## α-cristobalite SiO2(101) with 4.9 single silanols per nm², loss peak (mostly the rock of CH3 bonded to N; the lower in wavenumber of 2 such) in the infrared difference spectrum (after less before, reacting groups only, field normal to the surface, 20 cm-1 line width) of the step O-Hf(C5H5)(NMe2)(OH)* + H2O → O-Hf(C5H5)(OH)2* + HNMe2 (earlier: HfCp(NMe2)3 binds at O-H and loses NMe2 as HNMe2, then H2O replaces the grafted group's NMe2 with OH, releasing HNMe2), 1.6 nm² cell
r²SCAN+rVV10 results
remark: not checked against measurements; the product may have lower forms
infrared intensity lost (per cell, as that of one line of the same height): 3.7 km/mol